DFT results

monoclinic HfO₂, iron atom occupying a hafnium lattice site, charge -2, spin 2, about C1 symmetry, nucleus: O with 2 Hf at 1.99 to 2.01 Å and 1 Fe at 2.15 Å, 2.15 Å from the atom with the most spin by r2SCAN on HSE06 geometries (remark: in a test radical the isotropic part was over 25% off the all-electron value) -> isotropic hyperfine interaction with the oxygen-17 nucleus -10.8 MHz, ¹⁷O anisotropic hfi parameter (A∥ − a)/2 -2.34 MHz
bixbyite In₂O₃ [Ia-3, cubic], ruthenium atom occupying an indium lattice site, charge +2, spin 3/2, on the In site with 6 O at a mean 2.18 Å, about S6 symmetry, nucleus: O with 4 In at 2.11 to 2.25 Å, 4.01 Å from the atom with the most spin, mean of 6 alike by DD-PBE0 on HSE06 geometries -> isotropic hyperfine interaction with the oxygen-17 nucleus -0.59 MHz, ¹⁷O anisotropic hfi parameter (A∥ − a)/2 -0.34 MHz, ¹⁷O quadrupolar coupling constant C_Q 1.73 MHz, spin density integrated over the atom's Voronoi cell 0.004 electrons
quartz (O₂Si) [P3₂21, trigonal], nitrogen–nitrogen complex (N_O–N_O), charge -1, spin 1/2, about C1 symmetry, nucleus: O with 2 Si at 1.59 to 1.65 Å, 2.73 Å from the atom with the most spin by hybrid DFT (HSE06) (remark: HSE06, which gave the structure, may spread the hole too far) -> isotropic hyperfine interaction with the oxygen-17 nucleus 2.79 MHz, ¹⁷O anisotropic hfi parameter (A∥ − a)/2 -1.19 MHz, ¹⁷O quadrupolar coupling constant C_Q -4.99 MHz, quadrupole asymmetry parameter 0.21, spin density integrated over the atom's Voronoi cell 0.003 electrons, atomic p spin population ρ_p (PAW sphere) 0.005 electrons
B4 OZn, platinum atom occupying a zinc lattice site, charge +1, spin 1/2, about Cs symmetry, nucleus: O with 3 Zn at 1.96 to 1.98 Å and 1 Pt at 2.21 Å, 2.21 Å from the atom with the most spin by r2SCAN on HSE06 geometries (remark: in a test radical the isotropic part was over 25% off the all-electron value) -> isotropic hyperfine interaction with the oxygen-17 nucleus -121 MHz, ¹⁷O anisotropic hfi parameter (A∥ − a)/2 -37.9 MHz
α-Al₂O₃ [R-3c, rhombohedral], copper atom occupying an aluminum lattice site, charge -1, spin 1/2, about C1 symmetry, nucleus: O with 3 Al at 1.81 to 1.91 Å and 1 Cu at 1.98 Å, 1.98 Å from the atom with the most spin, mean of 2 alike by PBEsol on HSE06 geometries -> isotropic hyperfine interaction with the oxygen-17 nucleus -11.4 MHz, ¹⁷O anisotropic hfi parameter (A∥ − a)/2 -6.49 MHz, ¹⁷O quadrupolar coupling constant C_Q 2.03 MHz, spin density integrated over the atom's Voronoi cell 0.033 electrons
InGaZnO4 [P2/m], N on O's site next to N on O's site, Ga and Zn ordered in rows, charge +3, spin 1/2, on the O site with 2 Ga and 2 Zn at a mean 1.99 Å and the O site with 1 Ga and 3 In at a mean 2.15 Å, about Cs symmetry, nucleus: O with 2 Ga at 1.83 to 1.89 Å and 2 Zn at 2.12 to 2.13 Å, 4.02 Å from the atom with the most spin by PBEsol on HSE06 geometries -> isotropic hyperfine interaction with the oxygen-17 nucleus -3.40 MHz, ¹⁷O anisotropic hfi parameter (A∥ − a)/2 -3.24 MHz, ¹⁷O quadrupolar coupling constant C_Q -2.65 MHz, spin density integrated over the atom's Voronoi cell 0.018 electrons
monoclinic ZrO2 [P21/c], Cu on Zr's site, charge +2, spin 3/2, about C1 symmetry, nucleus: O with 3 Zr at 2.08 to 2.18 Å and 1 O at 2.28 Å, 4.97 Å from the atom with the most spin by DD-PBE0 on HSE06 geometries (remark: a lower, rearranged state exists; the ground state is unsure) -> isotropic hyperfine interaction with the oxygen-17 nucleus -15.3 MHz, ¹⁷O anisotropic hfi parameter (A∥ − a)/2 -14.4 MHz, ¹⁷O quadrupolar coupling constant C_Q -3.72 MHz, spin density integrated over the atom's Voronoi cell 0.260 electrons
rutile (O₂Ti), titanium monovacancy, charge 0, spin 1, about C1 symmetry, nucleus: O with 1 O at 1.21 Å and 2 Ti at 2.41 to 2.61 Å, 1.21 Å from the atom with the most spin by r2SCAN on HSE06 geometries (remark: the state is in doubt; in a test radical the isotropic part was over 25% off the all-electron value) -> isotropic hyperfine interaction with the oxygen-17 nucleus -50.1 MHz, ¹⁷O anisotropic hfi parameter (A∥ − a)/2 38.2 MHz